Calculated properties

Within ωB97M-V/C-PCM//B3LYP-D4, the aqueous cleavage of the Si-O bond of Si(SiH3)3-OH (a cluster model of silicon) by acid hydrolysis with H3O⁺ (3 added explicit waters, c(etchant) = 1 mol/L, along the associative path) (remark: this method missed its lab check; the change with temperature is unreliable; rough, as its top isn't a saddle; probably too high, as the hydronium must stay beside the bond) is found to have a log10 of the Eyring rate constant per bond (s⁻¹) at 80 °C and 1 M etchant of 1.1 and a log10 of the Eyring rate constant per bond (s⁻¹) at 160 °C and 1 M etchant of 1.5.

Within PBE0-D3(BJ)/SMD//B3LYP-D4, the aqueous oxidation of the Si-Si bond of SiH(OSiH3)2-SiH3 (a cluster model of silicon's native oxide) by ClO⁻ (stepwise oxidative pathway, 1 M etchant, 3 added explicit waters) (remark: this method missed its lab check; the change with temperature is unreliable; only the oxidant's O transfer was searched, and its Cl transfer may be much faster) is found to have a log10 of the Eyring rate constant per bond (s⁻¹) at 80 °C and 1 M etchant of 5.2.

the aqueous cleavage of the In-As bond of In(OH)2(H2O)-AsH2 (a cluster model of InAs) by HF (4 further explicit waters, etchant at 1 mol/L, a path on which the metal first binds the new group) was studied in LC-ωPBE-D3(BJ)/SMD//B3LYP-D4 (remark: this method missed its lab check; the change with temperature is unreliable; the metal has fewer neighbors than in many solids, so may react far more easily than its film; the metal may hold too few waters; ωB97M-V's barriers on metals are below measured ones), where its log10 of the Eyring rate constant per bond (s⁻¹) at 80 °C and 1 M etchant equals 0.0.

Within LC-ωPBE-D3(BJ)/SMD//B3LYP-D4, aqueous Si–O hydrolysis (cluster: Si(OH)3-OSi(OH)F2, model for: SiO2, reagent: H2O, assisting species: H3PO4) (3 added explicit waters, c(etchant) = 1 mol/L, along the associative path) (remark: this method missed its lab check; the change with temperature is unreliable) is found to have a log10 of the Eyring rate constant per bond (s⁻¹) at 80 °C and 1 M etchant of 0.9 and a log10 of the Eyring rate constant per bond (s⁻¹) at 160 °C and 1 M etchant of 0.7.